Relaxed structures from a DFT study of SiH3Cl adsorbed on Ni/Si-terminated NiSi(111) precovered with 1.9 (Cp) per nm²

They can include metastable forms and reference structures, such as a clean host or a free molecule. Learned potentials proposed many of the starting structures, and made any amorphous part.

A slab (C15ClH18Ni56Si65), relaxed in rev-vdW-DF2 with the first 68 atoms held:
155
Lattice="12.7812 0 0 -2.3901 12.0786 0 0 0 27.5" pbc="T T F"
Si 12.391 1.375 6
Si 5.402 4.395 6
Si 11.195 7.415 6
Si 4.207 10.434 6
Ni 7.761 0.351 6.214
Ni 0.773 3.371 6.214
Ni 6.566 6.391 6.214
Ni -0.422 9.41 6.214
Si 2.795 2.331 6.349
Si 8.588 5.351 6.349
Si 1.6 8.37 6.349
Si 7.393 11.39 6.349
Si 8.068 2.721 6.425
Si 1.08 5.741 6.425
Si 6.873 8.76 6.425
Si -0.115 11.78 6.425
Ni 10.09 1.681 6.56
Ni 3.102 4.701 6.56
Ni 8.895 7.721 6.56
Ni 1.907 10.74 6.56
Si 5.46 0.657 6.774
Si 11.253 3.677 6.774
Si 4.265 6.697 6.774
Si 10.058 9.716 6.774
Ni 4.741 2.824 7.511
Ni 10.534 5.844 7.511
Ni 3.546 8.863 7.511
Ni 9.339 11.883 7.511
Ni 1.213 1.257 7.78
Ni 7.007 4.277 7.78
Ni 0.018 7.296 7.78
Ni 5.811 10.316 7.78
Si 7.483 0.404 8.517
Si 0.494 3.424 8.517
Si 6.288 6.443 8.517
Si -0.701 9.463 8.517
Ni 8.646 2.4 8.731
Ni 1.658 5.42 8.731
Ni 7.451 8.439 8.731
Ni 0.463 11.459 8.731
Si 10.668 1.36 8.866
Si 3.16 1.75 8.942
Si 3.68 4.379 8.866
Si 8.953 4.77 8.942
Si 9.473 7.399 8.866
Si 1.965 7.789 8.942
Si 2.485 10.419 8.866
Si 7.758 10.809 8.942
Ni 5.182 0.71 9.077
Ni 10.975 3.73 9.077
Ni 3.987 6.749 9.077
Ni 9.78 9.769 9.077
Si 6.345 2.706 9.291
Si -0.643 5.725 9.291
Si 5.15 8.745 9.291
Si -1.838 11.765 9.291
Ni -0.167 1.853 10.028
Ni 5.627 4.873 10.028
Ni -1.362 7.892 10.028
Ni 4.432 10.912 10.028
Ni 9.087 0.286 10.296
Ni 2.099 3.305 10.296
Ni 7.892 6.325 10.296
Ni 0.903 9.345 10.296
Si 8.368 2.453 11.033
Si 1.38 5.472 11.033
Si 7.173 8.492 11.033
Si 0.185 11.512 11.033
Ni 9.538 4.447 11.199
Ni 3.736 1.463 11.254
Ni 2.542 7.492 11.279
Ni 8.333 10.52 11.263
Si 5.758 0.412 11.373
Si 11.048 0.773 11.427
Si 11.557 3.408 11.375
Si 4.591 6.431 11.394
Si 10.347 9.451 11.376
Si 2.848 9.86 11.395
Si 4.062 3.799 11.454
Si 9.845 6.791 11.454
Ni 4.864 8.773 11.549
Ni 6.093 2.751 11.586
Ni -0.907 5.74 11.567
Ni -2.098 11.791 11.569
Si 1.464 1.729 11.821
Si 7.258 4.764 11.843
Si 0.246 7.765 11.822
Si 6.06 10.763 11.847
Ni 7.655 0.88 12.611
Ni 0.675 3.92 12.618
Ni 6.545 6.929 12.594
Ni -0.541 9.961 12.62
Ni 9.939 2.341 12.767
Ni 2.985 5.394 12.798
Ni 8.756 8.369 12.78
Ni 1.749 11.428 12.758
Ni 11.608 0.38 13.637
Si 3.448 1.412 13.645
Si 9.309 4.426 13.559
Ni 3.326 9.462 13.582
Ni 4.628 3.448 13.678
Ni 10.468 6.438 13.669
Si 2.196 7.43 13.653
Si 8.036 10.434 13.659
Si 11.826 2.735 13.936
Si 5.296 8.408 13.91
Si 10.627 8.795 13.944
Si 3.653 11.766 13.917
Ni 1.119 1.733 14.048
Si 4.905 5.864 13.955
Si 6.729 2.489 14.051
Si -0.154 5.543 14.06
Ni -0.083 7.779 14.07
Ni 5.702 10.673 14.092
Si -1.398 11.58 14.056
Si 9.383 0.672 14.191
Si 2.404 3.73 14.205
Ni 6.941 4.788 14.153
Si 1.165 9.807 14.206
Si 8.287 6.725 14.266
H 7.436 4.216 15.466
C 6.206 0.313 15.734
C 7.136 1.557 15.742
C 12.028 3.381 15.749
C 0.192 4.617 15.761
C 10.819 9.419 15.764
C -1.041 10.671 15.77
C 8.585 0.99 15.908
C 1.637 4.047 15.934
C 0.413 10.119 15.94
C 0.115 2.232 16.198
C -1.084 8.286 16.226
C 4.68 11.249 16.198
H 5.258 0.451 16.275
C 1.43 2.601 16.302
H 11.091 3.516 16.309
Si 6.859 5.747 16.298
C 0.226 8.671 16.323
H 9.871 9.535 16.31
C 5.995 11.623 16.293
H 6.241 7.121 16.356
H 12.49 1.261 16.485
H 11.299 7.315 16.52
H 4.282 10.279 16.497
H 9.205 1.569 16.609
H 6.891 2.232 16.579
H 2.278 4.616 16.622
H -0.047 5.292 16.602
H 1.034 10.704 16.634
H -1.286 11.346 16.608
H 2.233 1.968 16.683
H 1.037 8.047 16.702
H 6.795 10.993 16.686
H 8.054 5.694 17.199
Cl 5.405 4.644 17.448
